First-principles data

compound  symmetry  case  method  theoretical E_gap [eV]
ZnCdMnNbO₆  P1  ferromagnetic (001) planes stacked antiferromagnetically  HSE  3.05